First-principles data

V4InGaC2 in P-6m2, superlattice with 3/3 periodicity; MACE-MPA-0 (machine-learned potential); average volume per atom: 12.7 Å^3/atom